According to r2SCAN meta-GGA, V4C3 (space group Cmmm) has an atomic volume of 10 Å³/atom.